Computed values

According to transition-state theory on PBE0-D3(BJ) with Lindemann falloff, the gas-phase reaction Hdmap → CH3CHCHN(CH3)CH3 + H2O (Hdmap: 1-dimethylamino-2-propanol) (remark: the same calculation in ωB97M-V missed its lab check on main-group rates) has a log10(k_uni/s⁻¹) at 300 °C, 100 Pa N2 buffer gas of -11.2.
According to CCSD(T)//ωB97X-D3(BJ), gas-phase negative ion formation via e⁻ + ScCl2(SH) → ScCl(SH) + Cl⁻ (remark: not checked against measurements) has a thermochemical threshold Eth(0 K) of 1.80 eV.
According to HSE06+D3(BJ), interstitial H near the interface of amorphous HfO2 on monolayer MoS2 (0.3 Å into the monolayer MoS2 from interface 1, bonded to 1 O at charge +1, bonded to 1 Hf at charge -1, Fermi level at the VBM of monolayer MoS2, against H2 molecules) (remark: one site in one model; not checked against measurements) has a ΔEf, charge state +1 of -2.65 eV and a ΔEf, charge state 0 of 1.39 eV.
At the ωB97M-V/C-PCM//B3LYP-D4 level, the nucleophilic cleavage by F⁻ of the Si–N bond in the Si(NH2)2F-NHSiH3 cluster model of Si3N4 in aqueous media (2 further explicit waters, etchant at 1 mol/L, an alternative to the lowest path found, associative path) (remark: this method missed its lab check; ωB97M-V's Si-N barriers are far below those from measured etch rates) shows a Δ‡G at 25 °C (greatest increase from the reactants or any preceding local minimum) of 67.4 kJ/mol.
According to r²SCAN+rVV10, a surface Mo atom (bonded to 10 Mo, and to W of the adsorbate; level with the adsorbate-free surface's top heavy atom) beside the adsorbed product of the step WF5* → WF4* + F* (earlier: WF6 dissociates at its bond to F) on bare Mo(110) (coverage 0.89 per nm²) (remark: the product may have lower forms) has a shortest Mo–Mo bond length of 2.64 Å, a largest bond length d(Mo–Mo) of 3.20 Å and a Mo–W bond length to the adsorbate of 2.49 Å.
According to HSE06+rVV10 on r²SCAN+rVV10 geometries, one Ir atom on free-standing monolayer 1T-ZrS2 with two S vacancies, one in each face and as close as they can be (remark: not checked against measurements; the empty opening is metastable; leaving the opening costs more) has a permeation barrier across the sheet, referenced to the landing site of 1.71 eV.
According to ωB97M-V//ωB97X-D3(BJ), the gas-phase dissociation SnMe3(O2CH)⁻ (rearranged) → SnMe3⁻ + O2CH (remark: not checked against measurements) has a ΔE of dissociation at 0 K of 2.81 eV.
According to r²SCAN+rVV10, the reaction O-AlMe2* → O-Al(CH2)* + CH4 (hydrogen transfer between ligands; following O-H* + AlMe3 → O-AlMe2* + CH4; the grafted Al is bonded to one O and one OH of the surface) on OH-terminated α-Al2O3(0001) with a bridging-OH coverage of 15.3 per nm² (1.37 nm² cell) has a TS distance between the H and C atoms that become bonded of 1.37 Å, a transition-state interatomic distance of the C–H bond broken in the reaction of 1.55 Å, a transition-state interatomic distance of the Al–C bond broken in the reaction of 2.42 Å and a νi(TS), lower bound of 1332 cm^-1.
At the rev-vdW-DF2 level, the band of the antisymmetric deformation of SiH3 bonded to Si (2 modes per cell) at the reacting site after the step SiH4(g) → SiH3* + H* (at the two atoms of one dimer (bare Si and bare Si)) on clean Si0.25Ge0.75(001)-2×1 (2.5 nm² cell) (remark: not checked against measurements; the product may have lower forms) shows an out-of-plane IR intensity per cell of 4.0 km/mol.
At the hybrid DFT (HSE06) level, an O vacancy with added S near the interface of amorphous HfO2 on amorphous In3GaZn2O8 (0.5 Å into the amorphous In3GaZn2O8 from interface 1) (remark: one site in one model; a metastable level; the glass itself may hold the carrier; includes a wider rearrangement of the stack; this method missed its lab check) shows an E(+3/+2) − EV, with EV of amorphous In3GaZn2O8 of 0.37 eV.
According to LAK on r²SCAN geometries, an O atom (bonded to 1 In, 1 Ga and 1 Zn; 3.00 Å from the defect) at interstitial H (charge +1; as a hydroxyl; nearest metals Ga at 2.5 Å, Ga at 2.6 Å, Zn at 2.6 Å, In at 2.7 Å and Ga at 2.9 Å) in amorphous InGaZnO4 of low density (5.24 g/cm³) (remark: such values missed their lab check; a learned potential made the glass) has a ¹⁷O quadrupolar coupling constant C_Q of -4.18 MHz.
At the harmonic transition-state theory on RPBE//rev-vdW-DF2 level, dissociation of adsorbed SiHI3 into SiI3* and H* on Si-terminated t-WSi2(112) (tetragonal) (remark: further bonds break past the saddle) shows a log10 kb (s⁻¹ per site, unit coverages) at 300 °C of -1.2 and a common logarithm of the reaction probability per molecule striking the surface from the gas at 300 °C of -8.9.
At the DD-PBE0 level, interstitial Cl in amorphous In-Ga oxide (In:Ga = 2:1) (mean over sites, Fermi level at the conduction band minimum, against ½Cl2) (remark: a learned potential made the glass; not checked against measurements) shows a ΔEf (charge -1) of -0.65 eV.
At the DFT (r2SCAN) level, Rh (rhodium) (#225) (in shear on (110) along [001], other stresses relaxed) (remark: this method missed its lab check; run without spin, though a magnetic state lies lower at the highest stress; in r2SCAN an instability sets in before the peak) shows an ideal shear strength (first maximum of the true stress) of 32.9 GPa and a ratio of ideal shear strength to shear modulus of 0.166.
At the ωB97X-D3(BJ) level, gaseous PbI4⁺ (doublet, cation of: lead tetraiodide) shows a q_Hirshfeld(Pb) of 0.39 e, an algebraically smallest Hirshfeld charge of an individual iodine atom of 0.12 e, a most positive iodine Hirshfeld atomic charge of 0.18 e, a Hirshfeld spin density on Pb of 0.01, a minimum I atomic spin population (Hirshfeld) of -0.01 and a maximum Hirshfeld spin population ρs(I) of 0.50.
According to B2GP-PLYP-D3(BJ)//ωB97X-D3(BJ), the gas-phase dissociation W(CO)5(NCMe) → W(CO)4(NCMe) + CO (NCMe: acetonitrile) (remark: not checked against measurements) has a bond strength (BDE, 0 K) of 1.91 eV.
At the DFT (r2SCAN) level, substitutional W on the Al site at the Σ3 (112)[1-10] symmetric tilt grain boundary of CsCl-type RuAl (substituting for Al 1.4 Å from the boundary plane, one solute atom per 0.87 nm²) (remark: not checked against measurements; the host has moments that may be an artifact) shows an energy change on moving the solute from a substitutional site in bulk RuAl to the segregation site of 0.38 eV.
According to rev-vdW-DF2, the reaction CH2NC(CH3)NCH* → CH2NC(CH3)NC* + H* on Ni-terminated δ-Ni2Si(100) (axes b < a < c) (remark: not checked against measurements) has a reaction energy E_rxn, non-interacting separate adsorbates of 0.24 eV.
According to scalar-relativistic ωB97M-V, an isolated pair of neutral Na and Te atoms (lowest electronic state found, relative to the separate atoms) (remark: not checked against measurements; the basis may hold a barely bound electron too tightly) has an interaction energy at a separation of 0.2 Å of 10206.2 eV and an interaction energy at a separation of 0.4 Å of 2075.0 eV.
According to ωB97M-V//ωB97X-D3(BJ), the gas-phase ion-pair formation e⁻ + HfEt(NMe2) → Hf(NMe2)⁺ + C2H5⁻ + e⁻ (remark: not checked against measurements; the spin-orbit correction may lower a closed shell slightly too much) has a thermochemical threshold Eth(0 K) of 8.91 eV.
According to harmonic transition-state theory on optB88-vdW//rev-vdW-DF2, O2* → 2 O* on acac-precovered Ru(0001) (2.5 acac/nm²) (1.59 nm² cell, acac: acetylacetonate) (remark: the same calculation in rev-vdW-DF2 missed its lab check on clean surfaces' barriers; an adsorbed state may be short-lived; the barrier may be far too high, as the top wasn't joined to the reactant; no saddle, as the path falls straight to the products) has a log10 of the forward rate constant in s⁻¹ at 200 °C of 10.4, a log10 of the forward rate constant in s⁻¹ at 300 °C of 10.9 and a log10 of the forward rate constant in s⁻¹ at 400 °C of 11.2.
At the ωB97M-V//ωB97X-D3(BJ) level, gas-phase cleavage of the parent ion YOCl⁺ into the fragment ion YO⁺ and atomic Cl (remark: not checked against measurements) shows a ΔE of dissociation at 0 K of 1.98 eV.
According to PBE0-D3(BJ)/SMD//B3LYP-D4, the aqueous cleavage of the Hf-O bond of Hf(OH)3-OAl(OH)2(H2O) (a cluster model of doped or mixed HfO2) by water (3 further explicit waters, in pure water, hydrolysis) (remark: this method missed its lab check; the change with temperature is unreliable; the metal has fewer neighbors than in many solids, so may react far more easily than its film; the metal may hold too few waters; ωB97M-V's barriers on metals are below measured ones; forms with a further bridge, which can be much lower, were left out) has a base-10 logarithm of the per-bond Eyring rate (s⁻¹) in neat water at 80 °C of 4.6 and a base-10 logarithm of the per-bond Eyring rate (s⁻¹) in neat water at 160 °C of 5.9.
At the rev-vdW-DF2 level, the Co(CH2CHCH2)(CO)2* fragmentation step giving Co(CH2CHCH2)(CO)* + CO* on an Co(0001) slab (remark: this method missed its lab check; the saddle has no imaginary mode on a rigid slab) shows a transition-state energy relative to the adsorbed reactant of 0.27 eV.